DFT results

HISS predicts that interstitial oxygen near the interface between amorphous Al2O3 and the underlying amorphous In3GaZn2O8 (7.3 Å deep in amorphous In3GaZn2O8 measured from interface 2, +2 state with 1 In, 1 O and 1 Zn neighbours, -2 state with 2 In and 2 Zn neighbours) (remark: one site in one model; a metastable level in HSE06; the glass itself may hold the carrier; the same calculation in HSE06 missed its lab check) has a transition level above valence band of amorphous In3GaZn2O8 (0/-1) of 2.57 eV.